Crystal	Symmetry	System	Functional	Computed E_gap [eV]
Ag2Au	#164	(10-11) facet, 7.2 Å film	GGA-PBEsol	0.0
K5BaSrSb3	I-4m2	-	HSE06@PBE	1.1
MoWTe4	#51	nanosheet, 1 layer	GGA-PBEsol	1.1
Si5C3	#156	-	WC	0.0